| Crystal | Symmetry | Case | Theory | Remark | ⁸⁹Y isotropic hyperfine coupling constant [MHz] | Axial component b of the ⁸⁹Y hyperfine tensor (where A∥ = a + 2b) [MHz] |
|---|---|---|---|---|---|---|
| cubic yttrium oxide | Ia-3, no. 206 | Y-site Al paired with interstitial O, charge +1, spin 1/2, on the Y site with 6 O at a mean 2.28 Å, about C1 symmetry, nucleus: Y with 6 O at 2.22 to 2.36 Å, 2.32 Å from the atom with the most spin | HSE06 | this charge is never the stable one; the isotropic part lacks core polarization | 5.58 | 0.15 |
| α-quartz germanium dioxide | - | O-site F paired with Ge-site Y, charge -1, spin 1/2, about C1 symmetry, nucleus: Y with 3 O at 2.06 to 2.09 Å and 1 F at 2.16 Å, part of the defect, 3.11 Å from the atom with the most spin | PBEsol on HSE06 geometries | this charge is never the stable one; the isotropic part lacks core polarization | -24.0 | -2.43 |